DFT results

1. Rh3CoGa4 (P4/mmm), (110) surface, 8.4 Å thick: DFT-r2SCAN average nearest-neighbour interatomic distance 2.515 angstrom, film thickness (nucleus to nucleus) 6.580 angstrom, shortest interatomic distance 2.420 angstrom
2. ScPd4Au3 (I4/mmm), (100) surface, 6.1 Å thick: DFT-r2SCAN average nearest-neighbour interatomic distance 2.759 angstrom, film thickness (nucleus to nucleus) 4.181 angstrom, shortest interatomic distance 2.722 angstrom
3. VSn2S6 (R-3), sheet, 1-layer slab: r²SCAN+D3(BJ) average nearest-neighbour interatomic distance 2.426 angstrom, thickness between the outermost atoms 2.808 angstrom, unit-cell parameter a 6.220 angstrom
4. MnFe2Ni3 (Amm2), (110) surface, 3.7 Å thick: DFT-PBEsol average nearest-neighbour interatomic distance 2.354 angstrom, film thickness (nucleus to nucleus) 2.881 angstrom, shortest interatomic distance 2.241 angstrom
5. Zr2Ni2In (Cmmm), (110) surface, 7.5 Å thick: DFT-r2SCAN average nearest-neighbour interatomic distance 2.524 angstrom, film thickness (nucleus to nucleus) 5.992 angstrom, shortest interatomic distance 2.416 angstrom
6. MgCd3S2Te2 (Cm), (010) surface, 10.9 Å film: DFT-HSE06 average nearest-neighbour interatomic distance 2.556 angstrom, film thickness (nucleus to nucleus) 9.552 angstrom, shortest interatomic distance 2.376 angstrom
7. SrMgSn (Pnma), (001) surface, 4.4 Å thick: DFT-r2SCAN average nearest-neighbour interatomic distance 2.983 angstrom, film thickness (nucleus to nucleus) 3.225 angstrom, shortest interatomic distance 2.844 angstrom
8. Nb3TiC2Ge2 (P3m1), (11-20) surface, 7.9 Å thick: DFT-r2SCAN average nearest-neighbour interatomic distance 2.240 angstrom, film thickness (nucleus to nucleus) 6.664 angstrom, shortest interatomic distance 2.050 angstrom
9. YSc2Hf3N6 (C2/m), (010) surface, 9.6 Å thick: DFT-r2SCAN average nearest-neighbour interatomic distance 2.172 angstrom, film thickness (nucleus to nucleus) 7.946 angstrom, shortest interatomic distance 2.102 angstrom
10. La5ScZn4, (110) film, about 8 Å thick, with Cd for the outermost Zn: DFT-PBEsol average nearest-neighbour interatomic distance 3.159 angstrom, thickness between the outermost atoms 5.654 angstrom
11. BaZn2AlGe (I4mm), (100) surface, 6.7 Å thick: DFT-r2SCAN average nearest-neighbour interatomic distance 2.762 angstrom, film thickness (nucleus to nucleus) 4.696 angstrom, shortest interatomic distance 2.526 angstrom
12. WCoNi2 (I4/mmm), (100) surface, 3.5 Å thick: DFT-PBEsol average nearest-neighbour interatomic distance 2.362 angstrom, film thickness (nucleus to nucleus) 1.696 angstrom, shortest interatomic distance 2.287 angstrom
13. TiSnS4 (Imma), (110) surface, 10.0 Å thick: DFT-r2SCAN average nearest-neighbour interatomic distance 2.383 angstrom, film thickness (nucleus to nucleus) 8.362 angstrom, shortest interatomic distance 2.288 angstrom
14. Sr2PtI (P21/m), (010) surface, 8.9 Å thick: DFT-r2SCAN average nearest-neighbour interatomic distance 3.043 angstrom, film thickness (nucleus to nucleus) 7.061 angstrom, shortest interatomic distance 2.760 angstrom
15. In6GaSn2 (C2/m), (100) surface, 6.2 Å thick: DFT-PBEsol average nearest-neighbour interatomic distance 3.053 angstrom, film thickness (nucleus to nucleus) 4.703 angstrom, shortest interatomic distance 2.969 angstrom
16. LaCoN3 (P-1), (100) surface, 12.1 Å thick: DFT-HSE06 average nearest-neighbour interatomic distance 1.647 angstrom, film thickness (nucleus to nucleus) 11.20 angstrom, shortest interatomic distance 1.146 angstrom